Calculated properties

* Li2Pt2La4In7Mg (P1, no. 1): HSEsol (remark: doubtful: it includes the strain energy of another functional's geometry) formation energy referenced to the Amm2 phases of Mg4La2PtLi and In4La2PtLi -10.80 meV atom⁻¹